DFT results

compound  system  method  remark  segregation energy from substitutional solution in bulk aluminum (negative when the solute is bound) [eV]
bismuth at the Σ5 (210)[001] symmetric tilt grain boundary in fcc aluminum  on an Al site at a distance of 2.9 Å from the grain boundary plane, 1 solute atom per 0.89 nm² of boundary  r2SCAN  this method missed its lab check  -0.32